DFT results

SOCl2/Si(100) adsorption system, bare p(2×2) substrate with buckled dimers, coverage 0.85 per nm², reacted: split into SO (on Si) and 2 × Cl (on Si), 2 S-Cl bonds opened by r2SCAN+rVV10 (remark: this method missed its lab check; other products may be lower) -> reactive adsorption energy from the gas (negative if exothermic) -6.81 eV